Calculated properties

According to DFT-r2SCAN, Y2MgF8 [C2/m, monoclinic] has a me* (DOS) of 0.74 m_0, a CB effective density of states at 300 K of 1.6e+19 cm^-3, a gap to the next-higher conduction band of 0.12 eV, an effective mass of holes of 8.9 m_0, a hole DOS effective mass of 19 m_0 and a valence-band effective DOS at 300 K of 2.1e+21 cm^-3.
At the r2SCAN+U+rVV10 level, KPbVBr6 [P-31c, trigonal] shows a me* (DOS) of 12 m_0, a CB effective density of states at 300 K of 1e+21 cm^-3, a spacing of the two lowest conduction bands in the spin channel of the CBM of 0.00 eV, an E_CBM(opposite spin) − E_CBM of 1.31 eV, an effective mass of holes of 4.3 m_0 and a hole DOS effective mass of 6.1 m_0.
According to r2SCAN+U+rVV10, CsLiFe2I8 [P-3, trigonal] has a me* (DOS) of 11 m_0, a CB effective density of states at 300 K of 8.9e+20 cm^-3, a spacing of the two lowest conduction bands in the spin channel of the CBM of 0.00 eV, an effective mass of holes of 3.2 m_0, a hole DOS effective mass of 3.9 m_0 and a valence-band effective DOS at 300 K of 1.9e+20 cm^-3.
At the DFT-r2SCAN level, barium bismuth oxyborate [P21/m, monoclinic] shows a me* (DOS) of 1.5 m_0, a CB effective density of states at 300 K of 4.5e+19 cm^-3, a gap to the next-higher conduction band of 0.29 eV, an effective mass of holes of 3.2 m_0, a hole DOS effective mass of 5.5 m_0 and a valence-band effective DOS at 300 K of 3.2e+20 cm^-3.
At the r2SCAN+rVV10 level, Cs2MgCrS4 [Fddd, orthorhombic] shows a me* (DOS) of 7.4 m_0, a CB effective density of states at 300 K of 5e+20 cm^-3, a spacing of the two lowest conduction bands in the spin channel of the CBM of 0.00 eV, an effective mass of holes of 16 m_0, a hole DOS effective mass of 9.7 m_0 and a valence-band effective DOS at 300 K of 7.6e+20 cm^-3.
At the r2SCAN+rVV10 level, AcPaS4 [P4/mmm, tetragonal] shows a me* (DOS) of 2.4 m_0, a CB effective density of states at 300 K of 9.5e+19 cm^-3, a gap to the next-higher conduction band of 0.24 eV, an effective mass of holes of 0.56 m_0, a hole DOS effective mass of 0.67 m_0 and a valence-band effective DOS at 300 K of 1.4e+19 cm^-3.
At the DFT-r2SCAN level, Ba4Ru3TaO12 [R-3m, rhombohedral] shows a me* (DOS) of 7.8 m_0, a CB effective density of states at 300 K of 5.4e+20 cm^-3, a spacing of the two lowest conduction bands in the spin channel of the CBM of 0.04 eV, an effective mass of holes of 7.2 m_0, a hole DOS effective mass of 7.8 m_0 and a valence-band effective DOS at 300 K of 5.5e+20 cm^-3.
According to DFT-r2SCAN, Rb2AsOF5 [I4mm, tetragonal] has a me* (DOS) of 0.81 m_0, a CB effective density of states at 300 K of 1.8e+19 cm^-3, a gap to the next-higher conduction band of 3.49 eV, an effective mass of holes of 6.8 m_0, a hole DOS effective mass of 19 m_0 and a valence-band effective DOS at 300 K of 2.1e+21 cm^-3.
At the r2SCAN+rVV10 level, hydrazine bisborane [Pc, monoclinic] shows a me* (DOS) of 2.3 m_0, a CB effective density of states at 300 K of 8.8e+19 cm^-3, a gap to the next-higher conduction band of 0.14 eV, an effective mass of holes of 2.5 m_0, a hole DOS effective mass of 3.7 m_0 and a valence-band effective DOS at 300 K of 1.8e+20 cm^-3.
At the DFT-r2SCAN level, Tl(BF4)F [P-1, triclinic] shows a me* (DOS) of 6.4 m_0, a CB effective density of states at 300 K of 4.1e+20 cm^-3, a gap to the next-higher conduction band of 3.73 eV, an effective mass of holes of 3.0 m_0, a hole DOS effective mass of 4.8 m_0 and a valence-band effective DOS at 300 K of 2.6e+20 cm^-3.
According to r2SCAN+U, Ba3Ta2VO9 [P-3m1, trigonal] has a me* (DOS) of 2.1 m_0, a CB effective density of states at 300 K of 7.8e+19 cm^-3, a spacing of the two lowest conduction bands in the spin channel of the CBM of 0.10 eV, an effective mass of holes of 2.7 m_0, a hole DOS effective mass of 5.8 m_0 and a valence-band effective DOS at 300 K of 3.5e+20 cm^-3.
According to r2SCAN+rVV10, C18H12CuKN2O2 [P-1, triclinic] has a me* (DOS) of 6.2 m_0, a CB effective density of states at 300 K of 3.9e+20 cm^-3, a gap to the next-higher conduction band of 0.22 eV, an effective mass of holes of 37 m_0, a hole DOS effective mass of 12 m_0 and a valence-band effective DOS at 300 K of 1.1e+21 cm^-3.
According to r2SCAN+rVV10, C24H30N6O6S4 [P-1] has a me* (DOS) of 5.6 m_0, a CB effective density of states at 300 K of 3.3e+20 cm^-3, a gap to the next-higher conduction band of 0.48 eV, a hole DOS effective mass of 14 m_0, a valence-band effective DOS at 300 K of 1.4e+21 cm^-3 and an energy separation between the two highest valence bands of 0.86 eV.
According to r2SCAN+rVV10, SrCuScTe3 [Cmcm, orthorhombic] has a me* (DOS) of 0.76 m_0, a CB effective density of states at 300 K of 1.7e+19 cm^-3, a gap to the next-higher conduction band of 0.15 eV, an effective mass of holes of 0.38 m_0, a hole DOS effective mass of 0.47 m_0 and a valence-band effective DOS at 300 K of 8.1e+18 cm^-3.
At the r2SCAN+rVV10 level, Cs2AgSb [Cmcm, orthorhombic] shows a me* (DOS) of 0.77 m_0, a CB effective density of states at 300 K of 1.7e+19 cm^-3, a gap to the next-higher conduction band of 0.26 eV, an effective mass of holes of 2.4 m_0, a hole DOS effective mass of 2.6 m_0 and a valence-band effective DOS at 300 K of 1.1e+20 cm^-3.
According to DFT-r2SCAN, DyMo2SbO9 [C2/c] has a me* (DOS) of 3.3 m_0, a CB effective density of states at 300 K of 1.5e+20 cm^-3, a gap to the next-higher conduction band of 0.03 eV, an effective mass of holes of 13 m_0, a hole DOS effective mass of 8.5 m_0 and a valence-band effective DOS at 300 K of 6.2e+20 cm^-3.
At the r2SCAN+U+rVV10 level, CsMnInCl6 [P312] shows a me* (DOS) of 0.62 m_0, a CB effective density of states at 300 K of 1.2e+19 cm^-3, a spacing of the two lowest conduction bands in the spin channel of the CBM of 1.45 eV, an E_CBM(opposite spin) − E_CBM of 0.12 eV, an effective mass of holes of 11 m_0 and a hole DOS effective mass of 9.0 m_0.
At the r2SCAN+rVV10 level, K2LiLaBr6 [P21/c, monoclinic] shows a me* (DOS) of 39 m_0, a CB effective density of states at 300 K of 6.2e+21 cm^-3, a gap to the next-higher conduction band of 0.00 eV, an effective mass of holes of 7.0 m_0, a hole DOS effective mass of 10 m_0 and a valence-band effective DOS at 300 K of 8.1e+20 cm^-3.
At the r2SCAN+rVV10 level, Y2ZnTe4 [Pnma, orthorhombic] shows a me* (DOS) of 0.56 m_0, a CB effective density of states at 300 K of 1e+19 cm^-3, a gap to the next-higher conduction band of 0.17 eV, an effective mass of holes of 0.49 m_0, a hole DOS effective mass of 0.78 m_0 and a valence-band effective DOS at 300 K of 1.7e+19 cm^-3.
At the r2SCAN+rVV10 level, C22H18Ag4N4O8 [P-1, triclinic] shows a me* (DOS) of 10 m_0, a CB effective density of states at 300 K of 8.5e+20 cm^-3, a gap to the next-higher conduction band of 0.38 eV, an effective mass of holes of 8.0 m_0, a hole DOS effective mass of 9.6 m_0 and a valence-band effective DOS at 300 K of 7.5e+20 cm^-3.
According to r2SCAN+rVV10, TeSO4 [C2/c, monoclinic] has a me* (DOS) of 5.5 m_0, a CB effective density of states at 300 K of 3.2e+20 cm^-3, a gap to the next-higher conduction band of 0.28 eV, an effective mass of holes of 2.6 m_0, a hole DOS effective mass of 3.1 m_0 and a valence-band effective DOS at 300 K of 1.4e+20 cm^-3.
According to DFT-r2SCAN, LiLa2NpS6 [P21/c, monoclinic] has a me* (DOS) of 5.9 m_0, a CB effective density of states at 300 K of 3.6e+20 cm^-3, a spacing of the two lowest conduction bands in the spin channel of the CBM of 0.00 eV, an effective mass of holes of 17 m_0, a hole DOS effective mass of 8.9 m_0 and a valence-band effective DOS at 300 K of 6.6e+20 cm^-3.
According to DFT-r2SCAN, CsZnAlF6 [Imma, orthorhombic] has a me* (DOS) of 0.51 m_0, a CB effective density of states at 300 K of 9.2e+18 cm^-3, a gap to the next-higher conduction band of 2.52 eV, an effective mass of holes of 3.0 m_0, a hole DOS effective mass of 3.9 m_0 and a valence-band effective DOS at 300 K of 1.9e+20 cm^-3.
According to r2SCAN+rVV10, C4H14F6N8S2Si [P-1] has a me* (DOS) of 5.4 m_0, a CB effective density of states at 300 K of 3.2e+20 cm^-3, a gap to the next-higher conduction band of 0.11 eV, an effective mass of holes of 25 m_0, a hole DOS effective mass of 16 m_0 and a valence-band effective DOS at 300 K of 1.7e+21 cm^-3.